Ti6Cr5Al (Immm, No. 71) / MS-PBEl (remark: doubtful: it includes the strain energy of another functional's geometry) / heat of formation 0.03 eV/atom
Pb3ZnTe4 (R-3m, No. 166) / PET-MAD-S 1.6 (machine-learned potential) / minimum optical phonon frequency ω_min at the Γ point (imaginary modes negative) -36.98 cm⁻¹
dizirconium silicide (P-62m, No. 189) / DFT (r2SCAN) / crystal density 5.876 g cm⁻³ / nearest-neighbor distance averaged over all atoms 2.786 angstrom / lattice parameter a 7.379 angstrom / unit-cell parameter c 3.785 angstrom / shortest interatomic distance involving Zr 2.674 angstrom [expt.: Zr2Si (Al2Cu type, I4/mcm): density 6.04 g/cm³]
Cu2ZnGeS3Te (Aem2, No. 39) / DFT (r2SCAN) / ΔE vs. Cm order 4.046 meV per atom
YTiTaO6 (P-31c) / PBE0 / calculated band gap 5.88 eV
LaZrSbO6 (P312) / SevenNet-l3i5 (machine-learned potential) (remark: without LO-TO splitting) / maximum zone-center phonon frequency (no LO-TO splitting) 620 cm⁻¹
Zr6AgSn (Pm-3, No. 200) / PET-OMAD-S (machine-learned potential) / mean atomic volume 21.0 A^3/atom
C10Br8N2 (P21/c), at 2 GPa / rVV10 (remark: without LO-TO splitting) / maximum zone-center phonon frequency (no LO-TO splitting) 2076 cm⁻¹
Cr2TiW2N5 (P-6m2, No. 187), P-6m2 order with 0% unlike pairs / DFT-PBEsol / electronic DOS in a window of about ±0.4 eV centered on the Fermi energy 0.686 states/eV per atom / E_rel (reference: P3m1 ordering, 10% unlike pairs) 5.992 meV per atom
In2O2Te (I4/mmm) / DFT (LDA) / electronic DOS in a window of about ±0.2 eV centered on the Fermi energy 0.211 states/eV per atom
Mn4Cu3Al (Immm, No. 71), at 6 GPa / DFT (r2SCAN) / mean atomic volume 11.0 A^3/atom
plutonium diselenide (P4/nmm, No. 129) / DFT (LDA) / electronic DOS in a window of about ±0.2 eV centered on the Fermi energy 2.278 states/eV per atom / DOS spin polarization near EF 93.12 % / largest on-site spin moment 4.832 Bohr magnetons
carbon diselenide (Pa-3, No. 205), at 1.5 GPa / HSEsol / calculated minimum direct band gap 2.943 eV / directionally averaged hole effective mass (harmonic mean) 0.836 mₑ
Cr2MoVN4 (P-6m2), P-6m2 order with 9% unlike pairs / DFT (r2SCAN) / heat of formation -0.67 eV/atom
BaYCu2Sn2 (P-3m1, No. 164) / PET-MAD-S 1.6 (machine-learned potential) / c44 30.87 GPa / VRH Poisson's ratio 0.255 / longitudinal sound speed in the polycrystalline material 3.870 km/s / speed of sound (shear waves, polycrystal) 2.220 km/s / Debye temperature from elastic constants 249.4 K
C13H6S12 (P-1) / PET-MAD-S 1.6 (machine-learned potential) (remark: doubtful: it includes the strain energy of another functional's geometry) / heat of formation 0.19 eV/atom
Lu4ZrSn3O14 (R-3m, No. 166) / MACE-MPA-0 (machine-learned potential) / heat of formation -2.96 eV/atom
cubic perovskite strontium metasilicate, -1.5% biaxial strain in the (001) plane / DFT (r2SCAN) (remark: doubtful) / directionally averaged hole effective mass (harmonic mean) 0.906 mₑ
Au2LiSb (P4/mmm, No. 123) / SCAN (remark: doubtful: it includes the strain energy of another functional's geometry) / heat of formation -0.30 eV/atom
LuAlB2O6 (R-3, No. 148) / TASK / energy at which optical absorption first reaches 10 per micrometre 8.339 eV / power reflection coefficient at 589 nm 6.463 % / real part of the complex refractive index at 589 nm 1.682 / imaginary refractive index (589 nm) 0.000 / real part of the complex refractive index at 193 nm 1.847 / imaginary refractive index (193 nm) 0.000
Ca6SO2Br6 (P-31m, No. 162) / r2SCAN+D3(BJ) / mean atomic volume 24.7 A^3/atom
VCoFe6Pt2Ni6 (Cm, No. 8) / DFT (r2SCAN) (remark: doubtful) / heat of formation -0.09 eV/atom
SrCa2YTe4 (P2/m, No. 10) / r2SCAN+SOC / heat of formation -1.82 eV/atom
Cs3KAg2P2 (Pm, No. 6) / hybrid DFT (HSE06) / heat of formation -0.33 eV/atom